Simulation summary

Calculations on the reaction nPrCOOH → C4H7O2* + H* (by O-H scission; nPrCOOH = butanoic acid) on bare Ru(0001) (1.01 nm² cell) with r2SCAN+rVV10 yield a QTAIM charge of the reacting Ru atom at the transition state of 0.05 e, a QTAIM charge of the reacting O atom at the transition state of -1.15 e and a QTAIM charge of the reacting H atom at the transition state of 0.20 e.